First-principles data

formula, system, functional, breaking Ti–F bond length [angstrom], Mayer bond order of the breaking Ti–F bond, breaking H–Br bond length [angstrom], Mayer bond order of the breaking H–Br bond, incipient Ti–Br bond distance [angstrom], Mayer bond order between the bond-forming Ti and Br atoms
the transition state of the gas-phase protolysis TiF4 + HBr → TiBrF3 + HF, singlet path, ωB97X-D3(BJ), 1.96, 0.52, 1.64, 0.54, 2.69, 0.56